Computed values

compound; method; remark; work of separation [J/m²]
(31-41) twin boundary of TaN in its WC-type structure; DFT (r2SCAN); not checked against measurements; 3.37
bcc W Σ19[1-10](331) STGB; RPBE; not checked against measurements; 4.22